{"formula": "β-Si3N4 (10-10) facet functionalized with NH2 at 4.5/nm² and NH at 4.5/nm²", "case": "C atom (bonded to 3 H and N; one of 8 alike) of intact adsorbed Hf(NMe2)4, coverage 0.76 per nm²", "xc": "r2SCAN+rVV10", "shortest C–H bond [Å]": 1.09, "maximum C–H bond length [Å]": 1.10, "C-N bond distance [Å]": 1.45, "vertical position with respect to the top non-H surface atom prior to adsorption [Å]": 3.9}